Computed values

rev-vdW-DF2 predicts that adsorbed SiCl$_2$F$_2$ on Si/Ti-terminated Ti$_5$Si$_3$(0001) (remark: the program warned about an electronic state) has a shortest Si-Ti distance (adsorbate Si, surface Ti) of 2.68 Å, a shortest F-Ti distance (adsorbate F, surface Ti) of 2.08 Å, a shortest Cl-Ti distance (adsorbate Cl, surface Ti) of 2.36 Å, a longest fluorine-silicon bond length in the adsorbate of 1.75 Å and a longest silicon-chlorine bond length in the adsorbate of 2.54 Å.